{"compound": "zinc-blende GaAs", "space_group": "F-43m", "system": "interstitial W, net spin 1 μB at charge +1 and 0 μB at charge 0", "method": "DD-r²SCAN + one-dimensional multiphonon theory with HSE06 coupling", "remark": "other routes probably dominate; such values missed their lab check badly, and real capture can be far faster", "direct multiphonon-emission cross section for conduction-band electron capture at 300 K, q = +1 [cm²]": 3.4e-16}
{"compound": "B substituting for Ta in amorphous Ta50N32O18", "system": "mean of the per-site values", "method": "r²SCAN", "remark": "not checked against measurements; a learned potential made the glass; only 2 sites gave a value; sites were chosen for an easy hop of the host's atom", "jump barrier into an adjacent tantalum vacancy [eV]": 1.39}
{"compound": "La2O3 (0001) (hexagonal, hydroxylated, 10.0 OH/nm²)", "system": "reaction O-H* + Ta(NMe2)5 → O-Ta(NMe2)4* + HNMe2 (first ligand exchange), lateral cell area of 1.20 nm²", "method": "r²SCAN+rVV10", "remark": "not checked against measurements", "adsorption energy prior to reaction, negative for binding [eV]": -1.30, "energy of reaction between isolated reactants and isolated products [eV]": -1.69, "reaction energy at the most stable site found, from separated reactants to separated products [eV]": -1.82, "reaction energy ΔE, separated reactants → adsorbed products (before desorption) [eV]": -2.03, "desorption energy of the gas-phase product [eV]": 0.34}
{"compound": "unsupported 8-cation-layer Hf0.5Zr0.5O2 (112) slab cleaved from the tetragonal P42/nmc phase", "system": "bare slab biaxially strained by -1.5%, Hf and Zr on alternating cation planes, indices based on a 3.6 × 3.6 × 5.2 Å unit cell", "method": "r²SCAN+rVV10", "remark": "not checked against measurements; the k-mesh can miss a band edge", "electron affinity E_vac − EC (bulk EC, avg. of both faces) [eV]": 2.48}
{"compound": "overall deposition reaction MoOCl4(g) + 2 HCOOH(g) → Mo(s) + 2 CO2(g) + 1/2 O2(g) + 4 HCl(g)", "method": "ωB97M(2) with measured sublimation enthalpies", "remark": "the same calculation in ωB97M-V missed its lab check", "reaction enthalpy at 298 K [eV]": 1.76}
{"compound": "the aqueous cleavage of the Si-Si bond of SiF3-SiH3 (a cluster model of silicon) by HF2⁻ with NH4⁺", "system": "3 further explicit waters, etchant at 1 mol/L, its parts already together, an alternative to the lowest path found, associative path", "method": "PBE0-D3(BJ)/SMD//B3LYP-D4", "remark": "this method missed its lab check", "Gibbs energy of activation at 25 °C taken as the largest increase from the reactants or any preceding minimum [kJ mol⁻¹]": 68.9}
{"compound": "Mn-substituted wurtzite ZnO (16.7% cation-site substitution)", "system": "fully relaxed, single Zn40Mn8O48 SQS, single domain", "method": "HSE", "remark": "the same calculation in r2SCAN+rVV10 missed its lab check", "d33 [pm/V]": 11.3, "d31 [pm/V]": -5.5, "d15 [pm/V]": -10.8, "d33,f of a substrate-clamped film along the c axis [pm/V]": 5.73}
{"compound": "hydroxylated monoclinic HfO2(001), 7.6 bridging OH groups per square nanometre", "system": "one impact of a neutral 25 eV Ar atom, incident along the normal, aimed at a point 0.1 Å from the highest Hf atom, on a line that passes 1.83 Å from O at the top and 1.78 Å from O 0.3 Å below the top, slab at 0 K", "method": "r²SCAN+rVV10 on r²SCAN geometries", "remark": "not checked against measurements; one trajectory, not a mean; too near zero to tell its sign", "net impact-induced energy change after slab relaxation, counting departed species at rest and taking the unimpacted slab plus free projectile as zero [eV]": 0.03}
{"compound": "a regular Si-O bond near the interface of orthorhombic Hf0.5Zr0.5O2(100) on amorphous SiO2", "system": "0.6 Å into the amorphous SiO2 from interface 1, total charge 0, reaction: among the atoms of Si-O + NH3, a step that breaks Hf-O, Hf-O and N-H and forms Hf-O and O-H", "method": "RPBE", "remark": "one path at one site in one model; a more direct path may be much lower; not checked against measurements", "forward activation energy [eV]": 2.79, "ETS − EFS [eV]": 0.24}
{"compound": "the reaction CH3OH* → CH3* + OH* on Ir(211) precovered with 1.6 hfac per nm²", "system": "1.82 nm² cell, hfac: hexafluoroacetylacetonate", "method": "RPBE//rev-vdW-DF2", "remark": "any barrier to entering the layer is left out", "ETS − E(gas-phase reactant) [eV]": 0.94}
{"compound": "cleavage of the Si–O bond of Si(OH)F2-OH by F⁻ in water", "system": "plus 3 explicit H2O, etchant conc. 1 M, proceeding associatively", "method": "ωB97M-V/C-PCM//B3LYP-D4", "remark": "this method missed its lab check; in ωB97M-V/SMD it lies below a neighboring minimum, so is no barrier from that side", "Gibbs free energy change from the isolated reactants to the second transition state (involving 2 H transfers) at 25 °C [kJ mol⁻¹]": 53.8, "Gibbs energy of the third activated complex (breaking of the Si-O bond and transfer of H) minus that of the separated reactants at 25 °C [kJ mol⁻¹]": 55.6}
{"compound": "monoclinic ZrO2", "space_group": "P21/c", "system": "Pt on Zr's site, charge +1, spin 1/2, about C1 symmetry, nucleus: O with 1 Pt at 1.93 Å and 2 Zr at 2.34 to 2.38 Å, with the most spin", "method": "DD-PBE0 on HSE06 geometries", "isotropic hyperfine interaction with the oxygen-17 nucleus [MHz]": -42.1, "anisotropic ¹⁷O hyperfine coupling constant b (A∥ = a + 2b) [MHz]": -90.7, "eQV_zz/h at the ¹⁷O nucleus [MHz]": 9.47, "∫(ρ↑ − ρ↓) dV over the atom's Voronoi cell [electrons]": 0.588}
{"compound": "alpha-cristobalite SiO2 (101) surface carrying 4.9 × 10¹⁴ single silanols/cm²", "system": "band of the bend of OH bonded to Si (mixed with the Si-O stretch of OH bonded to Si; one mode per cell) at the reacting site before the step O-MoCl4* + N2H4 → O-MoCl3(NHNH2)* + HCl (earlier: MoCl5 binds at O-H and loses Cl as HCl), A_cell = 1.6 nm²", "method": "rev-vdW-DF2", "remark": "such values missed their lab check in r2SCAN+rVV10", "harmonic wavenumber [cm-1]": 877}
{"compound": "ZrSiO4", "space_group": "I41/amd", "system": "F on O's site next to a vacancy of Zr, charge 0, spin 1/2, about C1 symmetry, nucleus: Zr with 8 O at 2.13 to 2.28 Å, 4.16 Å from the atom with the most spin", "method": "r²SCAN on HSE06 geometries", "remark": "this charge is never the stable one; the isotropic part is numerically unsure by about 3 MHz; the isotropic part lacks core polarization; in a test radical the isotropic part was over 25% off the all-electron value", "a_iso(⁹¹Zr) [MHz]": 0.84}
{"compound": "aqueous cleavage of the Si-O bond of Si-OH at a corner of the cage Si4O6, whose other corners bear H (a cluster model of SiO2) by acid hydrolysis with H3O⁺", "system": "plus 3 explicit H2O, etchant conc. 1 M, proceeding associatively", "method": "ωB97M-V/C-PCM//B3LYP-D4", "remark": "this method missed its lab check; probably too high, as the hydronium must stay beside the bond", "G(reactant complex) − G(separated reactants) at 25 °C [kJ mol⁻¹]": 36.7, "ΔG‡(TS1) vs. separated reactants (Si–O formation, 25 °C) [kJ mol⁻¹]": 77.5, "free-energy difference at 25 °C (first intermediate, an adduct, minus separated reactants) [kJ mol⁻¹]": 73.4, "relative Gibbs energy of TS2 (hydrogen transfer, 25 °C, separated reactants as zero) [kJ mol⁻¹]": 79.1, "G_rel of intermediate 2 (adduct, 25 °C, reference: reactants at infinite separation) [kJ mol⁻¹]": 71.6, "Gibbs energy ΔG of transition state 3 (hydrogen transfer step) with respect to infinitely separated reactants at 25 °C [kJ mol⁻¹]": 83.5}
{"compound": "trimolybdenum silicide (Mo3Si)", "space_group": "Pm-3n", "system": "vacancy-mediated Cd diffusion, substitutional on the Mo site, paired with a Mo vacancy, chemical potentials limited by the elemental phases or spontaneous vacancy formation, competing compounds neglected", "method": "PBEsol on r²SCAN geometries", "remark": "the same calculation in r2SCAN missed its lab check; an upper bound; diffusion in real samples may be far faster", "diffusion activation energy at the equilibrium vacancy concentration under Mo-rich conditions [eV]": 4.26, "diffusion activation energy at the equilibrium vacancy concentration under Si-rich conditions [eV]": 3.76}
{"compound": "amorphous phase of Zn2SiO4", "system": "reaction Zn-O + HF → Zn-F + H-O of one molecule with one Zn-O bond, at a 2.03 Å bond chosen for low product energy, attacked Zn: 4 O, leaving O: 1 Si + 2 Zn at 91° and 139° to the bond", "method": "r²SCAN+rVV10", "remark": "this method missed its lab check on reaction energies; a learned potential made the glass; other bonds change too; the search is unsure in glasses with a metal; the molecule splits at another bond first; the attacked bond doesn't fully break", "change in Gibbs free energy on reaction at 1 bar per gaseous species and 25 °C [eV]": -1.27, "change in Gibbs free energy on reaction at 1 bar per gaseous species and 400 °C [eV]": -0.68, "change in Gibbs free energy on reaction at 1 bar per gaseous species and 900 °C [eV]": 0.08}
{"compound": "amorphous indium zinc oxide with an atomic In:Zn ratio of 1:2", "system": "O atom (bonded to 2 In and 2 Zn at 1.97 to 2.20 Å), melt-quench model no. 3, without defects", "method": "r²SCAN", "remark": "such values missed their lab check; a learned potential made the glass", "¹⁷O QCC (C_Q) [MHz]": 1.64, "quadrupolar asymmetry parameter ηQ": 0.74}
{"compound": "bare Pd(111)", "system": "ordered monolayer of the carboxylic acid C9H18O2 (R-COOH → RCOO* + ½ H2, R = octyl), 3.81 molecules per nm², 1 per cell", "method": "r²SCAN+rVV10 on rev-vdW-DF2 geometries", "remark": "not checked against measurements; r2SCAN+rVV10's magnetism here may be an artefact", "energy change per molecule on reaction of the gas with the uncoated surface (negative if energy is released) [eV]": -1.09, "Φ_bare [eV]": 5.34}
{"compound": "hydrogen-terminated silicon (100)-(2×1) with one hydrogen atom at each end of every dimer", "system": "band of the C-C stretch of CH3 bonded to C (mixed with the N-C stretch of CH2 bonded to C and N; the 3rd highest in wavenumber of 3 such; 2 modes per cell) at the reacting site after the step Si-H* + Hf(NEtMe)4 → Si-Hf(NEtMe)3* + HNEtMe, A_cell = 1.2 nm²", "method": "GGA-PBEsol", "remark": "not checked against measurements; the product may have lower forms; rough, from few k-points", "integrated IR absorption intensity per cell, summed over both in-plane polarisations [km/mol]": 82}
{"compound": "third stable intermediate on the aqueous HF2⁻ pathway for Si-N bond breaking in Si(NH2)2(OH)-NHSiH3 as a cluster model of silicon nitride", "system": "2 further explicit waters, etchant at 1 mol/L, associative path; at this point: adduct", "method": "ωB97M-V/SMD//B3LYP-D4", "Wiberg bond order (WBO) of the silicon–nitrogen bond to the leaving group": 0.41, "intrinsic atomic orbital (IAO) charge on the Si center [e]": 1.83, "IAO charge on the leaving N [e]": -0.96}
{"compound": "single Fe atom adsorbed at the B step edge (triangular microfacet) of Cu(111)", "method": "transition-state theory on PBEsol with r²SCAN+rVV10's prefactor", "remark": "the same calculation in r2SCAN+rVV10 missed its lab check on barriers; the prefactor is assumed, and may be tenfold off; only a scale, as the barrier is under 3 kT", "kex,down per path (T = 100 °C) [s⁻¹]": 1.2e+11, "kex,down per path (T = 250 °C) [s⁻¹]": 2.8e+11, "kex,down per path (T = 400 °C) [s⁻¹]": 4.4e+11}
{"compound": "reaction SiH3N(CH3)2* → N(CH3)2* + SiH3* on Ni/Si-terminated NiSi(111) precovered with 1.9 (EtCp) per nm²", "system": "lateral cell area: 1.54 nm²", "method": "harmonic transition-state theory on RPBE//rev-vdW-DF2", "remark": "any barrier to entering the layer is left out; may be too fast, as any rise to the separated fragments isn't counted", "log₁₀ of the reaction probability per gas-surface collision at 300 °C, without blocking by the layer": -13.6}
{"compound": "Ru(PF3)5 on H-precovered Ru(0001) (7.5 H/nm²)", "system": "lateral cell area: 1.59 nm²", "method": "rev-vdW-DF2", "length of the longest Ru-P bond within the adsorbed species [Å]": 2.26, "length of the longest F-P bond within the adsorbed species [Å]": 1.59}
{"compound": "H interstitial in amorphous In-Sn-O (In:Sn = 5:1)", "system": "number of atoms: 155, sample index: 4", "method": "HSE06 (relaxed in HSE06) + transition-state theory with r²SCAN prefactors", "remark": "a learned potential made the glass; the activation energy is too high, to judge by measurements on In-Ga-Zn oxides", "log10(D [cm²/s]) (q = +1, T = 100 °C)": -20.9, "log10(D [cm²/s]) (q = +1, T = 200 °C)": -16.8, "log10(D [cm²/s]) (q = +1, T = 300 °C)": -14.1, "log10(D [cm²/s]) (q = +1, T = 400 °C)": -12.2}
{"compound": "dissociation of adsorbed AlH3I into AlH3* and I* on Al-terminated ZrAl3(110) (D0₂₃ structure)", "method": "optB88-vdW//rev-vdW-DF2", "remark": "the same calculation in rev-vdW-DF2 missed its lab check", "ETS − EIS, with the adsorbed reactant as initial state [eV]": 0.07}
{"compound": "layered hexagonal (held flat) AlN with C on 2.08% of the anion sites and O on 2.08% of the anion sites", "system": "Al48CN46O supercell, zero stress", "method": "LDA", "remark": "not checked against measurements", "ΔE relative to wurtzite [meV per formula unit]": 173.1}
{"compound": "reactant complex of the gas-phase oxidative addition Rh(hfac)(CO)2 + N2H4 → Rh(hfac)(NH2)2(CO)2", "system": "singlet; hfac: hexafluoroacetylacetonate", "method": "PBE0-D3(BJ)//ωB97X-D3(BJ)", "remark": "not checked against measurements", "ΔH(298 K) relative to separated reactants [kJ mol⁻¹]": -31.0}
{"compound": "a-In–Ga–Zn–O with cation ratio In:Ga:Zn = 3:2:1", "system": "In atom (with a share of the trapped electrons; neighbours O at 2.15, 2.25, 2.37 and 2.55 Å; nearest metal In at 3.16 Å; 2.63 Å from the defect) at interstitial H (charge -1; as a hydroxyl; nearest metals In at 2.6 Å, Ga at 2.6 Å, In at 2.6 Å, In at 2.6 Å and Ga at 2.9 Å)", "method": "r²SCAN", "remark": "such values missed their lab check, which had only other elements; a learned potential made the glass; it may ionize in a larger cell; metals trap two of the electrons, and in HSE06 such forms are almost never as stable as charge +1", "C_Q(¹¹⁵In) [MHz]": 328, "quadrupolar asymmetry parameter ηQ": 0.20}
{"compound": "Si3N4(0001) (β phase, NH2: 6.0 nm⁻², NH: 6.0 nm⁻²)", "system": "W atom (in C8H20N3W; bonded to 3 N, and to N of the surface) of the adsorbed product of the step N-W(NtBu)2(NMe2)* + NH3 → N-W(NtBu)2(NH2)* + HNMe2 (earlier: W(NtBu)2(NMe2)2 binds at N-H and loses NMe2 as HNMe2), areal coverage of 0.67 per square nanometer", "method": "r²SCAN+rVV10", "remark": "the product may have lower forms", "shortest W-N bond distance [Å]": 1.75, "longest W–N bond [Å]": 1.96, "tungsten–nitrogen bond distance to the surface [Å]": 1.96, "Δz above the uppermost heavy atom of the adsorbate-free surface [Å]": 1.9}
{"compound": "amorphous gallium zinc oxide with an atomic Ga:Zn ratio of 1:1", "system": "O atom (neighbours Ga at 1.90 Å (which has 4 O), Zn at 1.95 Å (5 O), Zn at 1.96 Å (4 O); 2.51 Å from the defect) at interstitial H (charge -1; as H on metal; nearest metals Zn at 1.6 Å, Ga at 1.8 Å, Zn at 2.4 Å, Ga at 3.0 Å and Zn at 3.1 Å)", "method": "HSE06 on r²SCAN geometries", "remark": "such values missed their lab check; a learned potential made the glass; usually not the lowest form at this charge", "¹⁷O QCC (C_Q) [MHz]": 4.45, "quadrupolar asymmetry parameter ηQ": 0.21}
{"compound": "ordered Mg0.125Zn0.875Se", "space_group": "F-43m", "system": "Ta at an interstitial site (Ta_i), chemically ordered alloy", "method": "r²SCAN with HSE06 band edges", "remark": "a lower state may be missing; a further charge may be stable", "lowest stable net charge [e]": 0.00}